* PtAgPb [Imma]: PET-OMAD-S (machine-learned potential) (remark: doubtful: it relaxed to a cell whose proportions differ from the given one's by over 8%) ΔEf 0.01 eV per atom